Computed values

At the r2SCAN+rVV10 level, the reaction SiHCl(g) + H* → SiH2Cl* (insertion in a surface bond) at a surface Si atom on H-covered 4H-SiC(0001) (0.98 nm² cell) shows a r(Si-Si), bond formed, in the product geometry of 2.42 Å and a formed Si-H bond length in the final state (FS) of 1.48 Å.
According to rev-vdW-DF2, Ti(CH3CH(CH2)O) adsorbed on Si/Ti-terminated C54-TiSi2(131) (axes a < b < c) has a d(C–O) in the adsorbate of 1.52 Å.
According to HSE06, a F–H defect pair (F_i–H_i) in alpha-quartz SiO2 (charge -1, spin 1/2, about C1 symmetry, nucleus: O with 2 Si at 1.60 to 1.62 Å, 2.57 Å from the atom with the most spin, the higher in isotropic coupling's size of 2 such) (remark: this charge is never the stable one) has a ¹⁷O A_iso of -6.08 MHz, an electron–nuclear dipolar coupling constant T for ¹⁷O (A∥ = A_iso + 2T) of -2.51 MHz, an eQV_zz/h at the ¹⁷O nucleus of -5.25 MHz, a quadrupolar asymmetry parameter η_Q of 0.11, a spin density integrated over the atom's Voronoi cell of 0.013 electrons and a s-orbital spin population in the atom's PAW sphere of 0.001 electrons.
According to LAK on r2SCAN geometries, an O atom (bonded to 2 In and 2 Ga; 4.00 Å from the defect) at interstitial H (charge +1; as a hydroxyl; nearest metals Ga at 2.4 Å, Zn at 2.8 Å, In at 2.8 Å, In at 3.4 Å and In at 3.5 Å) in amorphous In-Ga-Zn oxide (In:Ga:Zn = 2:3:1) (remark: such values missed their lab check; a learned potential made the glass) has a ¹⁷O quadrupole coupling C_Q (eQV_zz/h) of -2.78 MHz.
At the one-shot HSE06 on r2SCAN+rVV10 orbitals and geometries level, a t-HfO2 (112) slab in vacuum (P42/nmc, 3 cation layers) (Miller indices referred to a 3.6 × 3.6 × 5.2 Å cell, clean surface, symmetry-constrained) (remark: this method missed its lab check; keeps its phase only while its symmetry is held; the k-mesh can miss a band edge) shows an ionisation energy from the bulk band edge (mean of both faces) of 7.33 eV.
At the r²SCAN level, a F–H defect pair (F_O–H_i) in monoclinic Ga2O3 (q = 0, 3-fold coordinated O site, host O–Ga bond lengths 1.84–1.94 Å) shows a net Bader charge of one gallium atom located 1.5 Å from the centre of the defect of 1.81 e, a net Bader charge of one gallium atom located 2.2 Å from the centre of the defect of 2.00 e, an average partial charge from Bader analysis of 3 oxygen atoms 2.6 Å away from the defect center of -1.30 e, a net Bader charge of one gallium atom located 2.6 Å from the centre of the defect of 1.89 e, a net Bader charge of one oxygen atom located 2.8 Å from the centre of the defect of -1.30 e and an average partial charge from Bader analysis of 2 oxygen atoms 2.9 Å away from the defect center of -1.29 e.
At the r2SCAN+rVV10 level, the etch step HF(g) → F (on 3 Y) + H (on 1 O) (HF splitting its H-F bond, starting over Y and O) on (111)-oriented bixbyite Y2O3 with a clean surface (surface unit cell of 1.94 nm²) (remark: not checked against measurements; no saddle was found) shows a transition-state energy relative to the initial state of the path of 0.00 eV.
According to rev-vdW-DF2//r2SCAN+rVV10, tetrakis(dimethylamido)hafnium adsorbed on a full inhibitor layer of hexafluoroacetylacetone (enol) (bound by Hhfac → C5HO2F6* + ½ H2; 2.5 per nm²) on Ru (0001), bare (1.57 nm² surface unit cell) (remark: not checked against measurements) has an adsorption energy for molecular (undissociated) adsorption, negative if favourable of -0.73 eV.
According to ωB97M-V//ωB97X-D3(BJ), the gas-phase dissociation Ta(NtBu)Br2 → Ta(NtBu)Br + Br (remark: not checked against measurements; a ground state's spin is unsure; spin-contaminated) has a bond dissociation energy (BDE) at 0 K of 4.55 eV.
According to PBE0-D3(BJ) on r2SCAN+rVV10 geometries, the reaction Si-O + H2O → Si-OH + H-O of one molecule with one Si-O bond in organosilicate glass (SiCOH) with one methyl group to three Si (modelled as Si30C10O55H30) (at one 1.6 Å bond picked as typical, with the attacked Si bonded to 4 O, and the leaving O to 2 Si at an angle of 164° to the bond) (remark: the same calculation in r2SCAN+rVV10 missed its lab check on reaction energies; the glass is a bond-switching model) has an energy of reaction from the separated gas molecule and glass, negative when energetically favored of 0.45 eV.
According to DD-r2SCAN, an Al–vacancy defect pair (AlZr–VO) in monoclinic ZrO2 (ground-state configuration in each charge state) (remark: not checked against measurements) has a P_min (q = -1, E_F at VBM), lowest principal value of the elastic dipole tensor P_ij (P > 0 for expansion) of -15.0 eV, a median eigenvalue of P_ij for q = -1 and E_F = E_v (positive = lattice expansion) of -4.0 eV and a largest eigenvalue of the defect force-dipole tensor at charge -1, with the Fermi level at the valence band edge (positive when the defect expands the lattice) of -1.9 eV.
At the ωB97X-D3(BJ) level, gaseous TiCp2Cl⁺ (singlet, cation of: chlorobis(cyclopentadienyl)titanium) shows a distance from the Ti centre to the nearest ligand C atom of 2.293 Å, a longest centre–ligand distance r_max(Ti–C) of 2.330 Å, a distance between Ti and Cl of 2.230 Å, a smallest angle at Ti between Cl and a Cp ring centroid of 111 deg, a maximum Cl–Ti–Cp_cent angle of 112 deg and a centroid–Ti–centroid angle of the Cp rings of 137 deg.
According to r2SCAN+rVV10, a neutral In atom on Ga's site in clean GaAs(001)-c(4×4)α (1.28 nm² cell) has an average bond length between In in the outermost atomic layer and its host neighbors of 2.59 Å, a ⟨d(In–host)⟩ for In in atomic layer 3 of 2.62 Å, a mean length of the In atom's bonds to the host (in the fifth atomic layer) of 2.59 Å, a mean length of the In atom's bonds to the host (in the seventh atomic layer) of 2.59 Å and a mean length of the In atom's bonds to the host (in the ninth atomic layer) of 2.58 Å.
At the CCSD(T)//ωB97X-D3(BJ) level, gas-phase negative ion formation via e⁻ + AlH(NCO) → Al(NCO)⁻ + H (remark: not checked against measurements) shows a thermochemical threshold at 0 K of 1.28 eV.
At the HSE06-D3(BJ)//r2SCAN+rVV10 level, a neutral Al atom on Ga's site in clean GaN(10-10), strained by −3.0% in its plane (1.24 nm² cell) (remark: r2SCAN+rVV10 missed its lab check) shows a segregation energy from the sixth atomic layer to the top atomic layer, negative if favourable of 0.39 eV, a segregation energy from the sixth atomic layer to the second atomic layer, negative if favourable of -0.07 eV, a segregation energy from the sixth atomic layer to the third atomic layer, negative if favourable of 0.02 eV and an E(layer 4) − E(layer 6) of 0.00 eV.
At the PBEsol level, a cluster of 2 Co atoms on Si(100)-(2×1) whose dimers each bear one NH2 group and one H atom, with the NH2 groups confined to one side of the row (lowest-energy isomer located, incl. any surface reaction) (remark: the same calculation in r2SCAN+rVV10 missed its lab check; an atom lies within the surface; it reacts with the surface, and a lower structure may well be missing) shows an energy gain per atom on clustering of isolated adatoms (positive if clustering is favorable) of -0.29 eV, an energy per atom above the bulk-metal reference of 0.93 eV and an E_bind per atom, free-atom reference (positive = stable) of 4.89 eV.
According to PBEsol, site-exchange disorder in TaSi2 in P6_222 (long-range order parameter S = 0.90, with 1 fully ordered and 0 fully disordered) has an electronic density of states at the Fermi energy, N(E_F) of 0.36 states/(eV atom) and an excess energy per atom over the defect-free crystal of 0.124 eV per atom.
At the transition-state theory on ωB97M-V//r2SCAN+rVV10 level, Mo(C6H6)2 adsorbed on β-Si3N4(0001) with 6.0 OH and 6.0 NH per nm² (1.50 nm² cell, gas at 10 Pa) (remark: not checked against measurements; a structure isn't fully relaxed; the slab has a lower form) shows a log10(equilibrium coverage) of the molecularly adsorbed species at 250 °C, as a fraction of sites and with reactions neglected of -6.1.
According to rev-vdW-DF2 + harmonic transition-state theory, outward diffusion of H at the Al-terminated γ-TiAl(110) surface (indices of the four-atom cell, 1.5 H atoms/nm², from its most stable site up to 2.15 Å deep to that on the surface, no tunneling) (remark: not checked against measurements) has a log₁₀(k/s⁻¹) at 200 °C of 7.4, a log₁₀(k/s⁻¹) at 300 °C of 8.3 and a log₁₀(k/s⁻¹) at 400 °C of 9.0.
According to r2SCAN with spin–orbit coupling, NbPSe in Immm (r2SCAN-optimized geometry with lattice parameters a < b < c) has an average Fermi velocity of 4.30 ×10⁵ m/s.
According to r²SCAN, Sn at the Σ19 (116)[1-10] symmetric tilt grain boundary in bcc Mo (substituting for Mo 1.6 Å from the boundary plane, one solute atom per 0.61 nm²) (remark: this method missed its lab check) has an energy change on moving the solute from a substitutional site in bulk Mo to the segregation site of -1.15 eV.
According to transition-state theory on rev-vdW-DF2//r2SCAN+rVV10, tetrakis(dimethylamido)hafnium adsorbed on a full inhibitor layer of benzenethiol (bound by PhSH → C6H5* + S* + ½ H2; 2.0 per nm²) on W (110), bare (1.48 nm² supercell, gas pressure 10 Pa) (remark: not checked against measurements; with estimated vibrations) has a log10(equilibrium coverage) of the molecularly adsorbed species at 250 °C, as a fraction of sites and with reactions neglected of -7.8.
According to HSE06-D3(BJ)//r2SCAN+rVV10, the etch step F2(g) → F (on the site's neighbour Ge) + F (on the site's neighbour Ge), with the surface's Ge-Ge parted (the first reaction of F2 near the Si-Ge back bond of (*Ge)(*GeH)(*Si)SiH) on Si0.5Ge0.5(100)(2×1) with two H per dimer (one on each atom) (at a site with one Si that starts bonded to H at 1.49, Si at 2.36, Ge at 2.40 and Ge at 2.45 Å, 1.22 nm² cell) (remark: its electronic state is in doubt; its k-points omit Γ, so the gap may be too wide; one random arrangement of the alloy) has a theoretical HOMO–LUMO gap of the thin slab with the reaction products adsorbed, including surface states of 0.23 eV.
At the r2SCAN+rVV10 level, bare Al(111) with adsorbed AlMe2Cl (molecular adsorption, coverage 0.91 nm⁻²) (remark: this method missed its lab check) shows an adsorption energy relative to half a free dimethylaluminium chloride molecule, [AlMe2Cl]2 of -0.19 eV.